Simulation summary

We ran rev-vdW-DF2 on the band of the bend of OH bonded to Si (mixed with the motion of the slab's own bonds; Si-O stretch of OH bonded to Si; the lower in wavenumber of 2 such; 2 modes per cell) at the reacting site after the step O-HfCl3* + HCOOH → O-HfCl2(O2CH)* + HCl (earlier: HfCl4 binds at O-H and loses Cl as HCl) on α-cristobalite SiO2(101) with 4.9 single silanols per nm² (1.6 nm² cell) (remark: not checked against measurements; the product may have lower forms; less sure, as it couples to atoms that were held) and found that its IR intensity per cell with the field normal to the surface is 120 km/mol. When an O atom (bonded to 2 In and 2 Ga; 2.49 Å from the defect) at interstitial H (charge +1; as a hydroxyl; nearest metals Ga at 2.3 Å, In at 2.6 Å, In at 2.6 Å, Ga at 2.7 Å and Ga at 2.7 Å) in amorphous indium gallium oxide with an atomic In:Ga ratio of 1:2 is calculated with r²SCAN (remark: such values missed their lab check; a learned potential made the glass), the C_Q (e²qQ/h) of ¹⁷O is 1.01 MHz and the asymmetry η_Q of the quadrupole coupling tensor is 0.70. When anatase TiO2 (I41/amd) with Zr/(Zr+Ti) = 3.12% (9.1×10²⁰ cm⁻³) (periodic array of neutral dopants, at the undoped r2SCAN lattice, no spin-orbit coupling) is calculated with LAK on r²SCAN geometries (remark: not checked against measurements), the doped-to-undoped conduction band velocity ratio at the filling level for one electron per dopant, corrected for supercell band folding is 1, the conduction-band spectral weight after unfolding, at the energy one electron per impurity atom would reach is 96 %, the relative Zr weight in conduction-band states at the one-electron-per-dopant filling level is 0.5 % and the percentage contribution of the replaced atom to the undoped conduction band, at the level it would fill to if each dopant gave one electron is 3.0 %. When the gas-phase ligand exchange Mo(CH2CHCH2)Cp(CO)2 + SiH2I2 → MoCpI(CO)2 + SiH2ICH2CHCH2 is calculated with ωB97X-D3(BJ), the first reactant's reacting Mo–C bond length is 2.20 Å, the MBO of the reacting Mo–C bond in reactant 1 is 1.98, the net charge on the Mo atom in reactant 1 by Hirshfeld partitioning is 0.38 e, the d(Si–I) of the reacting bond in the second reactant is 2.41 Å, the Si-I Mayer BO (reacting bond, reactant 2) is 1.18 and the silicon partial charge in reactant 2 (Hirshfeld scheme) is 0.24 e. When O diffusion along the Σ19 (116)[1-10] symmetric tilt grain boundary in bcc W is calculated with RPBE (remark: the same calculation in r2SCAN missed its lab check), the excess energy of O on a substitutional site over the most favorable O configuration there is 0.88 eV and the relative stability of the O interstitial (energy above the lowest-energy O state there) is 0.00 eV. We ran DD-PBE0 on interstitial O in amorphous InGaZnO4 (cooled at 270 K/ps) (at a site where it rests at charge 0 as a peroxide ion, with O bonded to Zn at 2.01 Å, Zn at 2.05 Å, In at 2.34 Å, and O bonded to Zn at 2.06 Å, Ga at 2.14 Å) (remark: a learned potential made the glass; not checked against measurements, and a related check on crystals missed; one site in one model; includes a lasting rearrangement of the glass) and found that its E_CBM - E(0/−2) is 1.44 eV and its E(0/−2) - E_VBM is 1.94 eV. When interstitial oxygen near the interface between amorphous Al2O3 and the underlying amorphous InGaZn4O7 (4.4 Å into the amorphous Al2O3 from interface 1, bonded to 3 Al at charge +2, bonded to 4 Al at charge -2, Fermi level at the VBM of amorphous InGaZn4O7, against O2 molecules) is calculated with HSE06 (remark: one site in one model; includes a wider rearrangement of the stack; the defect moves or rebonds away from this site; not converged with the cell's size; its depth differs with its charge; not checked against measurements), the ΔE_f, charge state +2 is -0.33 eV. When initially bare α-Al2O3(1-102), after replacing 6.6 O per nm² by 2 Cl each (1.22 nm² cell) is calculated with HSE06//r²SCAN+rVV10 (remark: a rebuilt layer, which a real surface needn't reach), the E_vac(modified) − E_vac(unmodified), each relative to the potential deep in the slab is 2.43 eV. We ran HSE06 on r²SCAN geometries on an H atom (of a hydroxyl; nearest O at 0.969 and 2.12 Å; its O has Ga at 1.89 Å (which has 4 O), Zn at 2.03 Å (4 O)) at interstitial H (charge -1; as a hydroxyl; nearest metals Ga at 2.5 Å, Zn at 2.6 Å, Ga at 2.7 Å, Zn at 2.7 Å and Zn at 2.7 Å) in amorphous Ga-Zn oxide (Ga:Zn = 1:2) (remark: such values missed their lab check, which had only other elements; a learned potential made the glass; metals trap two of the electrons, and in HSE06 such forms are almost never as stable as charge +1) and found that its ²H C_Q is 0.284 MHz and its asymmetry η_Q of the quadrupole coupling tensor is 0.07. We ran r²SCAN on an O atom (bonded to 3 Ga; 3.58 Å from the defect) at an O vacancy (charge 0; the missing O was bonded to 1 In and 2 Zn; nearest metals Zn at 1.6 Å, In at 1.6 Å, Zn at 1.9 Å, Ga at 3.4 Å and Ga at 3.6 Å) in amorphous InGaZnO_x (In/Ga/Zn molar ratio 1/2/1) (remark: not checked against measurements; a learned potential made the glass; with the core hole its sign may differ) and found that its initial-state O 1s core-level shift (CLS) from the mean O binding energy in the defect-free film is 0.06 eV and its O 1s binding energy shift in the initial-state approximation, relative to the same atom without the defect is -0.03 eV. When a substitutional silicon impurity at the germanium site next to a substitutional aluminum impurity at the germanium site (Si_{Ge}–Al_{Ge}) in hexagonal GeO2 (charge +1, spin 1, about C1 symmetry, nucleus: Al with 4 O at 1.68 to 1.84 Å, part of the defect, 1.84 Å from the atom with the most spin) is calculated with HSE06 (remark: the isotropic part lacks core polarization), the isotropic ²⁷Al HFCC is -24.2 MHz and the ²⁷Al dipolar hyperfine coupling b (A_∥ = a_iso + 2b) is -0.77 MHz. When the gas-phase protolysis Rh(EtCp)(cod) + N2H4 → Rh(NH2NH)(cod) + EtCpH (EtCpH: 1-ethylcyclopentadiene, cod: 1,5-cyclooctadiene) is calculated with PBE0-D3(BJ)//ωB97X-D3(BJ) (remark: the same calculation in ωB97M-V missed its lab check on activation energies; the saddle lies below the separated products), the H(TS) − H(separated reactants) at 298 K on the singlet (S = 0) surface is 114.4 kJ mol⁻¹.